Computed values

Task: estimate the DFT-r2SCAN result for GaN (P63mc) with F on 6.25% of the N sites (2.7×10²¹ cm⁻³) (periodic array of neutral dopants, at the undoped r2SCAN lattice, site symmetry m, no spin-orbit coupling) (remark: not checked against measurements; another form is close in energy, and other methods may prefer it).
Answer: calculated mean energy of the in-gap dopant band (VBM = 0) 1.39 eV, calculated in-gap impurity band minimum (energy above the VBM) 0.51 eV, calculated energy above the VBM of the top of the impurity band in the bandgap 1.80 eV, occupancy of the in-gap impurity band 100 %, F contribution to the impurity band in the band gap 11 % and degree of localisation of the in-gap impurity band on the atoms neighbouring F 45 %

Q: What does HSE06 on r²SCAN geometries give for SiGe (F-43m) with S on 6.25% of the Ge sites (1.5×10²¹ cm⁻³) (ordered alloy, periodic array of neutral dopants, at the undoped r2SCAN lattice, no spin-orbit coupling) (remark: not checked against measurements; its carriers are neither clearly free nor bound)?
A: The calculated mean energy of the in-gap dopant band (VBM = 0) is 0.94 eV, the calculated in-gap impurity band minimum (energy above the VBM) is 0.53 eV, the calculated energy above the VBM of the top of the impurity band in the bandgap is 1.28 eV, the occupancy of the in-gap impurity band is 100 %, the S contribution to the impurity band in the band gap is 12 % and the degree of localisation of the in-gap impurity band on the atoms neighbouring S is 32 %.

Q: What does LAK on r²SCAN geometries give for hexagonal ZnO (P63mc) in which As substitutes for 1.39% of the Zn (dopant concentration 5.9×10²⁰ cm⁻³) (neutral dopants repeated periodically, r2SCAN lattice constants of the undoped host, site symmetry m (Cs), SOC neglected) (remark: not checked against measurements; another form is close in energy, and other methods may prefer it)?
A: The calculated mean energy of the in-gap dopant band (VBM = 0) is 0.38 eV, the calculated in-gap impurity band minimum (energy above the VBM) is 0.29 eV, the calculated energy above the VBM of the top of the impurity band in the bandgap is 0.40 eV, the occupancy of the in-gap impurity band is 100 %, the As contribution to the impurity band in the band gap is 13 % and the degree of localisation of the in-gap impurity band on the atoms neighbouring As is 62 %.

Q: What does LAK on r²SCAN geometries give for InSb (space group F-43m) doped with 9.0×10²⁰ cm⁻³ O occupying 6.25% of the Sb sublattice (neutral dopants in a periodic supercell, lattice constants fixed at the undoped r2SCAN+rVV10 values, without SOC) (remark: not checked against measurements; its carriers are neither clearly free nor bound)?
A: The calculated mean energy of the in-gap dopant band (VBM = 0) is 0.42 eV, the calculated in-gap impurity band minimum (energy above the VBM) is 0.00 eV, the calculated energy above the VBM of the top of the impurity band in the bandgap is 0.60 eV, the occupancy of the in-gap impurity band is 50 %, the O contribution to the impurity band in the band gap is 5 % and the degree of localisation of the in-gap impurity band on the atoms neighbouring O is 30 %.